Simulation summary

amorphous InZnO_x (In/Zn = 1/1), H on metal at interstitial H (charge -1); HSE06 on r2SCAN geometries (remark: such values missed their lab check, which had only other elements; a learned potential made the glass; some sites may ionize in a larger cell; some sites aren't minima in HSE06; some sites include a lasting rearrangement of the glass; most sites probably have a lower form); size of the quadrupole coupling C_Q of ²H (mean over 29 sites) 0.056 MHz; size of the quadrupole coupling C_Q of ²H (lowest of 29 sites) 0.030 MHz; size of the quadrupole coupling C_Q of ²H (highest of 29 sites) 0.097 MHz; scatter (1σ) of the size of the quadrupole coupling C_Q of ²H (over 29 sites) 0.016 MHz; size of the quadrupole coupling C_Q of ²H (mean over the 4 sites where it's bonded to 1 In) 0.049 MHz; size of the quadrupole coupling C_Q of ²H (mean over the 5 sites where it's bonded to 2 In) 0.054 MHz
corundum-type gallium oxide, S at the O position, neutral charge state; HSE06; distance from S to Ga (the 2 nearest Ga) 2.16 Å; stretching force constant between S and Ga (the 2 nearest Ga) 12.3 eV/Å²; distance from S to Ga (the 3rd to 4th nearest Ga) 2.26 Å; stretching force constant between S and Ga (the 3rd to 4th nearest Ga) 8.0 eV/Å²